| Compound | Symmetry | Case | Functional | Remark | Result |
|---|---|---|---|---|---|
| CdGeAs2 | P3m1 | at 2 GPa | LDA | - | DOS near E$_{F}$ (about ±0.2 eV) 0.379 states/eV per atom; mean carrier speed at the Fermi energy 4.076 10⁵ m/s |
| Bi$_{2}$STe$_{2}$ | - | two-dimensional crystal | r2SCAN | doubtful | ionisation energy 6.29 eV |